Calculations on one F atom captured by the Si monovacancy in orthorhombic TiSi$_{2}$ in Cmcm (symmetry-distinct Si site of lowest energy, 3 F–Ti and 3 F–Si contacts, vacancy creation included, F$_{2}$ gas and elemental Si as reservoirs) with RPBE on rescaled r2SCAN geometries (remark: not checked against measurements) yield a solution energy E$_{sol}$ excluding zero-point energy of -0.83 eV and a dissolution energy with r2SCAN zero-point correction of -0.81 eV. Calculations on silicon-site palladium in orthorhombic NiSi in Pnma (rich limits from the elemental reference phases or the onset of spontaneous vacancy formation, neglecting secondary compound phases) with PBEsol on r2SCAN geometries (remark: not checked against measurements; may not be converged with the cell's size) yield a heat of solution of bulk palladium at the Ni-rich limit of 0.23 eV and a heat of solution of bulk palladium at the Si-rich limit of 1.41 eV. Calculations on one triplet O2 molecule in organosilicate glass (SiCOH) with two methyl groups to three Si (modelled as Si27C18O45H54) (at one cell's lowest site, centred 2.67 Å from the nearest atom of the undisturbed glass, closest contact O to H 2.61 Å) with r2SCAN on r2SCAN+rVV10 geometries (remark: not checked against measurements; the glass is a bond-switching model; the search can miss sites where the gas takes an electron or reacts) yield a solution energy E$_{sol}$ (gas-phase reference, negative = bound) of -0.07 eV. With r2SCAN on r2SCAN+rVV10 geometries, we obtain for one CH4 molecule in SiO$_{2}$ in the amorphous state (most stable site in a single supercell, center 3.51 Å from the nearest unperturbed host atom, shortest guest–host distance d(H–O) = 2.87 Å) (remark: not checked against measurements; a learned potential made the glass) a solution energy E$_{sol}$ (gas-phase reference, negative = bound) of -0.14 eV. Calculations on one C atom captured by the Ni monovacancy in trigonal Al$_{3}$Ni$_{2}$ in P$\bar{3}$m1 (4 Al around C, vacancy creation plus C insertion, diamond and elemental Ni reservoirs) with r²SCAN (remark: not checked against measurements) yield a solution energy E$_{sol}$ excluding zero-point energy of 3.93 eV. With PBE0-D3(BJ) on r2SCAN+rVV10 geometries, we obtain for one H2O molecule in phosphosilicate glass (P/Si molar ratio 0.125, simulated as Si$_{32}$P$_{4}$O$_{74}$) (most stable site in a single supercell, center 2.53 Å from the nearest unperturbed host atom, shortest guest–host distance d(H–O) = 1.72 Å) (remark: not checked against measurements; the glass is a bond-switching model) a solution energy E$_{sol}$ (gas-phase reference, negative = bound) of -0.58 eV. With r2SCAN+rVV10 on rescaled r2SCAN geometries, we obtain for vacancy-trapped hydrogen in cubic Rh in Fm$\bar{3}$m (H coordinated by 3 Rh, vacancy formation energy included, H referenced to gas-phase H$_{2}$) (remark: not checked against measurements) a solution energy E$_{sol}$ excluding zero-point energy of 1.73 eV and a dissolution energy with r2SCAN zero-point correction of 1.76 eV. Calculations on one Kr atom in hydrogenated amorphous silicon carbonitride (a-SiCN:H, 21 at.% H, Si$_{46}$N$_{32}$C$_{26}$H$_{28}$ cell) (most stable site in a single supercell, center 2.22 Å from the nearest unperturbed host atom, shortest guest–host distance d(Kr–H) = 2.28 Å) with PBE0-D3(BJ) on r2SCAN+rVV10 geometries (remark: not checked against measurements; the glass is a bond-switching model) yield a solution energy E$_{sol}$ (gas-phase reference, negative = bound) of 0.26 eV. Calculations on Co on Mo's site in MoC in P-6m2 with r²SCAN (remark: not checked against measurements) yield a heat of solution of cobalt (references: bulk Co and bulk Mo) of 2.75 eV. With optB86b-vdW on r2SCAN geometries, we obtain for aluminum-site tungsten in cubic ScAl$_{3}$ in Pm$\bar{3}$m (rich limits from the elemental reference phases or the onset of spontaneous vacancy formation, neglecting secondary compound phases) (remark: not checked against measurements) a heat of solution of bulk tungsten at the Al-rich limit of 1.33 eV and a heat of solution of bulk tungsten at the Sc-rich limit of 0.69 eV. Calculations on a hydrogen interstitial in hexagonal Zr in P6$_{3}$/mmc (minimum-energy configuration, H uptake from H$_{2}$ gas) with r2SCAN+rVV10 on rescaled r2SCAN geometries yield a solution energy E$_{sol}$ excluding zero-point energy of -0.58 eV and a dissolution energy with r2SCAN zero-point correction of -0.52 eV. Calculations on a hydrogen interstitial in hexagonal TaN in P$\bar{6}$m2 (lowest-energy site, H coordinated by 3 Ta and 6 N, relative to gas-phase H$_{2}$) with r2SCAN+rVV10 on rescaled r2SCAN geometries (remark: not checked against measurements) yield a solution energy E$_{sol}$ excluding zero-point energy of 0.89 eV and a dissolution energy with r2SCAN zero-point correction of 1.06 eV. With r2SCAN on r2SCAN+rVV10 geometries, we obtain for one NO molecule in organosilicate glass (SiCOH) with one methyl group to three Si (modelled as Si30C10O55H30) (at one cell's lowest site, centred 2.65 Å from the nearest atom of the undisturbed glass, closest contact O to H 2.68 Å) (remark: not checked against measurements; the glass is a bond-switching model; the search can miss sites where the gas takes an electron or reacts) a solution energy E$_{sol}$ (gas-phase reference, negative = bound) of -0.11 eV. Calculations on Y_i in a-SiCN:H ([H] = 39 at.%) (net charge 0, mean of per-cell minimum-energy sites) with r2SCAN+rVV10 on r2SCAN geometries (remark: not checked against measurements; the glass is a bond-switching model; the glass settled further in some cells) yield a solution energy relative to bulk Y of -0.25 eV and a solution energy relative to an isolated Y atom of -4.58 eV. Calculations on one NH3 molecule in amorphous SiBCN (hydrogen content 8 at.%, cell composition Si$_{28}$B$_{24}$N$_{54}$C$_{8}$H$_{10}$) (most stable site in a single supercell, center 1.88 Å from the nearest unperturbed host atom, shortest guest–host distance d(N–B) = 1.57 Å) with rev-vdW-DF2 on r2SCAN+rVV10 geometries (remark: not checked against measurements; the glass is a bond-switching model; for the intact gas, which may also react with the glass) yield a solution energy E$_{sol}$ (gas-phase reference, negative = bound) of -1.13 eV. With optB86b-vdW on r2SCAN geometries, we obtain for Ru on W's site in WC in P-6m2 (remark: not checked against measurements) a heat of solution of ruthenium (references: bulk Ru and bulk W) of 1.22 eV. With r²SCAN, we obtain for Ge interstitial in hydrogenated amorphous silicon nitride (a-SiN:H, 20 at.% H) (charge state q = +1, electron chemical potential at midgap, average over the cells' most stable sites) (remark: not checked against measurements; the glass is a bond-switching model; the guest binds to a flaw of the glass in some cells) a solution energy relative to bulk Ge of 2.71 eV and a solution energy relative to an isolated Ge atom of -1.16 eV. Calculations on interstitial B in TiN in Fm-3m (most stable site, B taken from α-rhombohedral B) with r2SCAN+rVV10 on rescaled r2SCAN geometries (remark: not checked against measurements) yield a solution energy E$_{sol}$ excluding zero-point energy of 5.41 eV. With r²SCAN, we obtain for one F atom captured by the Ru monovacancy in cubic RuSi in Pm$\bar{3}$m (F adjacent to 3 Si and 1 Ru, including the cost of creating the vacancy, HF as F source with H$_{2}$ as by-product, elemental reservoir for the removed Ru) (remark: not checked against measurements) a solution energy E$_{sol}$ excluding zero-point energy of 4.43 eV and a solution energy E$_{sol}$ including zero-point energy of 4.36 eV. With RPBE on rescaled r2SCAN geometries, we obtain for one C atom captured by the Cu monovacancy in tetragonal Al$_{2}$Cu in I4/mcm (5 Al around C, vacancy creation plus C insertion, diamond and elemental Cu reservoirs) (remark: not checked against measurements) a solution energy E$_{sol}$ excluding zero-point energy of 1.85 eV. With r2SCAN+rVV10, we obtain for one He atom in a-SiOC (9 at.% C, H-free, Si$_{42}$C$_{10}$O$_{64}$ supercell) (at one cell's lowest site, centred 2.97 Å from the nearest atom of the undisturbed glass, closest contacts He to O 2.98 Å and He to O 2.98 Å) (remark: not checked against measurements; the glass is a bond-switching model) a solution energy E$_{sol}$ (gas-phase reference, negative = bound) of -0.04 eV and a ZPE term in the dissolution energy of 0.01 eV. With PBEsol on r2SCAN geometries, we obtain for antimony interstitial in amorphous TaN (relaxation started from the biggest holes in the network, averaged over sites) (remark: not checked against measurements; a learned potential made the glass) a solution energy relative to bulk Sb of 1.48 eV. With PBEsol on rescaled r2SCAN geometries, we obtain for one F atom captured by the Al monovacancy in tetragonal Al$_{3}$Ti in I4/mmm (symmetry-distinct Al site of lowest energy, 2 F–Ti and 2 F–Al contacts, vacancy creation included, F$_{2}$ gas and elemental Al as reservoirs) (remark: not checked against measurements) a solution energy E$_{sol}$ excluding zero-point energy of -0.54 eV and a dissolution energy with r2SCAN zero-point correction of -0.53 eV. With PBEsol on rescaled r2SCAN geometries, we obtain for one O atom captured by the Si monovacancy in hexagonal Pd$_{2}$Si in P$\bar{6}$2m (the lowest of the inequivalent Si sites, O next to 1 Si, host Si displaced off the lattice sites, including the vacancy's formation, O taken from O2 gas, removed Si referred to the pure element) (remark: not checked against measurements) a solution energy E$_{sol}$ excluding zero-point energy of 2.03 eV and a dissolution energy with r2SCAN zero-point correction of 2.03 eV.